[GGA-PBEsol] wurtzstannite CZGeS: energy of formation = -0.49 eV per atom
[BEEF-vdW] tetragonal Ti4TaRu3Al2 (P4mm) (remark: doubtful: it includes the strain energy of another functional's geometry): energy of formation = -0.47 eV per atom
[GGA-PBEsol] In2Ga2TeS3 (Fmm2): energy of formation = -0.45 eV per atom
[HSE] tetragonal Hf5NbB4 (P4/m): energy of formation = -0.51 eV per atom
[HSE] NaIrS2 (P-3m1) (remark: doubtful: it includes the strain energy of another functional's geometry): energy of formation = -0.87 eV per atom
[r²SCAN] Ca4Bi3SbO14 (C2/m): energy of formation = -2.01 eV per atom
[r²SCAN] tetragonal Li2TlAsS4 (I-42m): energy of formation = -0.78 eV per atom
[HSE] Sc6NiGa5 (Cmmm) (remark: doubtful: it includes the strain energy of another functional's geometry): energy of formation = -0.62 eV per atom
[vdW-DF2] V2OF4 (C2/c) (remark: doubtful: it includes the strain energy of another functional's geometry): energy of formation = -3.02 eV per atom
[vdW-DF-cx] orthorhombic Y2Rh2Zn (Immm) (remark: doubtful: it includes the strain energy of another functional's geometry): energy of formation = -0.75 eV per atom
[r²SCAN] tetragonal RhNi2Al3 (P4/mmm): energy of formation = -0.83 eV per atom
[LDA] monoclinic molybdenum diarsenide (C2/m) (remark: doubtful: it includes the strain energy of another functional's geometry): energy of formation = -0.31 eV per atom